Hf3AuCu2Zn3 (P-62m) was studied in MACE-MPA-0 (machine-learned potential) (remark: doubtful: it relaxed to a cell whose proportions differ from the given one's by over 8%), where its Hill shear modulus equals 39.37 GPa, its E_Hill equals 106.8 GPa, its elastic tensor component C11 equals 184.8 GPa, its elastic tensor component C12 equals 78.13 GPa, its elastic tensor component C13 equals 114.6 GPa and its elastic tensor component C33 equals 130.9 GPa.
In8Al2P8BiSb (No. 6) was studied in PET-MAD-S 1.6 (machine-learned potential), where its Hill shear modulus equals 27.22 GPa, its E_Hill equals 71.00 GPa, its Poisson's ratio νH in the Hill approximation equals 0.304, its longitudinal acoustic velocity (polycrystalline average) equals 4.473 km s⁻¹, its speed of sound (shear waves, polycrystal) equals 2.373 km s⁻¹ and its θD from the mean sound velocity equals 264.4 K.
Ce4Pt3GeIn2 (No. 38) was studied in PET-OMat-S (machine-learned potential), where its Hill shear modulus equals 33.32 GPa, its E_Hill equals 88.40 GPa, its Poisson's ratio νH in the Hill approximation equals 0.326, its longitudinal acoustic velocity (polycrystalline average) equals 3.561 km s⁻¹, its speed of sound (shear waves, polycrystal) equals 1.808 km s⁻¹ and its θD from the mean sound velocity equals 210.4 K.
Mn4Co2GaSi (No. 115) was studied in PET-OMat-S (machine-learned potential), where its Hill shear modulus equals 104.0 GPa, its E_Hill equals 262.7 GPa, its elastic tensor component C11 equals 345.0 GPa, its elastic tensor component C12 equals 72.27 GPa, its elastic tensor component C13 equals 140.1 GPa and its elastic tensor component C33 equals 271.5 GPa.
Within SevenNet-l3i5 (machine-learned potential), Mn2PdIn (No. 216) is found to have a Hill shear modulus of 19.20 GPa, an E_Hill of 54.40 GPa, an elastic tensor component C11 of 109.5 GPa, an elastic tensor component C12 of 109.0 GPa, an elastic tensor component C44 of 62.66 GPa and a Poisson's ratio νH in the Hill approximation of 0.417.
BaPbCl (R-3m) was studied in r2SCAN+D3(BJ), where its Hill shear modulus equals 15.54 GPa, its E_Hill equals 40.41 GPa, its elastic tensor component C11 equals 55.41 GPa, its elastic tensor component C12 equals 29.54 GPa, its elastic tensor component C13 equals 22.42 GPa and its elastic tensor component C33 equals 46.97 GPa.
Within DFT-PBEsol, HgSbP (No. 160) is found to have a Hill shear modulus of 8.27 GPa, an E_Hill of 22.50 GPa, an elastic tensor component C11 of 60.86 GPa, an elastic tensor component C12 of 31.20 GPa, an elastic tensor component C13 of 18.97 GPa and an elastic tensor component C33 of 22.85 GPa.
Within SevenNet-l3i5 (machine-learned potential), ScGaBr6 (No. 225) is found to have a Hill shear modulus of 12.08 GPa, an E_Hill of 31.78 GPa, an elastic tensor component C11 of 56.03 GPa, an elastic tensor component C12 of 14.89 GPa, an elastic tensor component C44 of 8.34 GPa and a Poisson's ratio νH in the Hill approximation of 0.315.
Li2HgSnS2Se2 (Fmm2) was studied in PET-MAD-S 1.6 (machine-learned potential), where its Hill shear modulus equals 16.96 GPa, its E_Hill equals 44.08 GPa, its Poisson's ratio νH in the Hill approximation equals 0.299, its longitudinal acoustic velocity (polycrystalline average) equals 3.554 km s⁻¹, its speed of sound (shear waves, polycrystal) equals 1.901 km s⁻¹ and its θD from the mean sound velocity equals 217.5 K.
Within SevenNet-l3i5 (machine-learned potential), RhCo4Ga5 (No. 123) is found to have a Hill shear modulus of 47.83 GPa, an E_Hill of 132.0 GPa, an elastic tensor component C11 of 217.0 GPa, an elastic tensor component C12 of 163.6 GPa, an elastic tensor component C13 of 164.7 GPa and an elastic tensor component C33 of 223.1 GPa.
Within PET-MAD-S 1.6 (machine-learned potential), Cd3ZnS2Te2 (Pmm2) is found to have a Hill shear modulus of 17.63 GPa, an E_Hill of 47.27 GPa, a Poisson's ratio νH in the Hill approximation of 0.341, a longitudinal acoustic velocity (polycrystalline average) of 3.716 km s⁻¹, a speed of sound (shear waves, polycrystal) of 1.825 km s⁻¹ and a θD from the mean sound velocity of 200.2 K.
Within MACE-MPA-0 (machine-learned potential), Zn2SnAs3 (Cc) is found to have a Hill shear modulus of 21.31 GPa, an E_Hill of 56.34 GPa, a Poisson's ratio νH in the Hill approximation of 0.322, a longitudinal acoustic velocity (polycrystalline average) of 3.968 km s⁻¹, a speed of sound (shear waves, polycrystal) of 2.033 km s⁻¹ and a θD from the mean sound velocity of 230.5 K.
In3Al3As2Sb4 (No. 156) (same cell size and shape as Ga3Al3As2Sb4) was studied in DFT-PBEsol, where its Hill shear modulus equals 22.55 GPa, its E_Hill equals 61.77 GPa, its elastic tensor component C11 equals 111.3 GPa, its elastic tensor component C12 equals 68.56 GPa, its elastic tensor component C13 equals 53.63 GPa and its elastic tensor component C33 equals 137.5 GPa.
Within PET-OMAD-S+D3(BJ) (machine-learned potential), V2Se3SH2 (No. 160) (remark: doubtful: it relaxed to a cell whose proportions differ from the given one's by over 8%) is found to have a Hill shear modulus of 43.45 GPa, an E_Hill of 109.5 GPa, a maximum phonon frequency at Γ (simulation cell) of 1372 1/cm, an E − E(Pm ordering) of 0.149 meV/atom and a Poisson's ratio νH in the Hill approximation of 0.260.
Within r2SCAN+D3(BJ), C22H12S4 (No. 2) is found to have a Hill shear modulus of 5.41 GPa, an E_Hill of 14.38 GPa and a Poisson's ratio νH in the Hill approximation of 0.330.
PbCdSnTe3 (No. 156) was studied in PET-OMat-S (machine-learned potential), where its Hill shear modulus equals 13.34 GPa, its E_Hill equals 35.65 GPa, its elastic tensor component C11 equals 53.09 GPa, its elastic tensor component C12 equals 28.35 GPa, its elastic tensor component C13 equals 27.77 GPa and its elastic tensor component C33 equals 51.54 GPa.
Ti4FePd3 (No. 123) was studied in SevenNet-0 (machine-learned potential), where its Hill shear modulus equals 24.86 GPa, its E_Hill equals 70.88 GPa, its elastic tensor component C11 equals 171.0 GPa, its elastic tensor component C12 equals 144.6 GPa, its elastic tensor component C13 equals 151.3 GPa and its elastic tensor component C33 equals 199.7 GPa.
montroydite (HgO) was studied in rev-vdW-DF2, where its Hill shear modulus equals 13.93 GPa, its E_Hill equals 37.63 GPa and its Poisson's ratio νH in the Hill approximation equals 0.351.
Within MACE-MPA-0 (machine-learned potential), Mg2ZrNi4Ge (No. 123) is found to have a Hill shear modulus of 37.82 GPa, an E_Hill of 101.8 GPa, an elastic tensor component C11 of 179.5 GPa, an elastic tensor component C12 of 53.73 GPa, an elastic tensor component C13 of 97.09 GPa and an elastic tensor component C33 of 130.8 GPa.
Within SevenNet-0+D3(BJ) (machine-learned potential), Ca3BiClBr2 (No. 123) is found to have a Hill shear modulus of 13.57 GPa, an E_Hill of 36.10 GPa, an elastic tensor component C11 of 81.25 GPa, an elastic tensor component C12 of 14.02 GPa, an elastic tensor component C13 of 12.63 GPa and an elastic tensor component C33 of 77.72 GPa.
Within MACE-MPA-0 (machine-learned potential), ScPt5As (P4/mmm) (on the lattice of ScPt5P) is found to have a Hill shear modulus of 81.32 GPa, an E_Hill of 221.3 GPa, an elastic tensor component C11 of 341.8 GPa, an elastic tensor component C12 of 226.6 GPa, an elastic tensor component C13 of 216.6 GPa and an elastic tensor component C33 of 386.7 GPa.
AgAu2AsTe4 (No. 121) was studied in PET-MAD-S 1.6 (machine-learned potential), where its Hill shear modulus equals 8.55 GPa, its E_Hill equals 24.22 GPa, its elastic tensor component C11 equals 57.35 GPa, its elastic tensor component C12 equals 46.72 GPa, its elastic tensor component C13 equals 44.42 GPa and its elastic tensor component C33 equals 53.17 GPa.
RbGeBiI6 (No. 149) was studied in DFT-PBEsol, where its Hill shear modulus equals 3.22 GPa, its E_Hill equals 8.59 GPa, its elastic tensor component C11 equals 20.04 GPa, its elastic tensor component C12 equals 11.34 GPa and its elastic tensor component C13 equals 7.60 GPa.
Within DFT-PBEsol, Ga2AlAs2Sb (No. 156) is found to have a Hill shear modulus of 35.03 GPa, an E_Hill of 88.39 GPa, an elastic tensor component C11 of 112.6 GPa, an elastic tensor component C12 of 41.10 GPa, an elastic tensor component C13 of 28.81 GPa and an elastic tensor component C33 of 134.2 GPa.